First-principles data

Within rev-vdW-DF2, dissociation of adsorbed Al(C₂H₅)Br into Al(C₂H₅)* and Br* on Al-terminated ZrAl₃(110) (D0₂₃ structure) is found to have a d_TS(Al-Br), breaking bond of 3.08 Å, a transition-state imaginary-mode wavenumber with immobile slab atoms, sign dropped of 45 cm^-1, a q_Bader(ads) at the TS of -0.72 e and a ΔZPE‡ (forward) of 0.00 eV.